Within DFT-r2SCAN, CsErCdTe3 [Cmcm, orthorhombic] is found to have a Fröhlich polaron binding energy E_p (hole) of 26 meV and an electron Fröhlich polaron binding energy of 28 meV.
RbNa2SmI6 [R3, rhombohedral] was studied in DFT-r2SCAN, where its Fröhlich polaron binding energy E_p (hole) equals 111 meV and its electron Fröhlich polaron binding energy equals 172 meV.
Within DFT-r2SCAN, RaGaSiH [P3m1, trigonal] is found to have a Fröhlich polaron binding energy E_p (hole) of 18 meV and an electron Fröhlich polaron binding energy of 14 meV.
Within DFT-r2SCAN, ordered Ga0.5Al0.5Sb [R3m, rhombohedral] is found to have a Fröhlich polaron binding energy E_p (hole) of 3 meV and an electron Fröhlich polaron binding energy of 1 meV.